Calculated properties

formula; space group; method; maximum local moment m_max [Bohr magnetons]; μ_0M [T]; magnitude of the spin polarisation P at the Fermi energy [%]; energy gain of the FM state over the most stable alternative spin configuration [meV per magnetic atom]
Pd2VGa; I4/mmm; DFT-PBE; 1.84; 0.00; 0.0; -27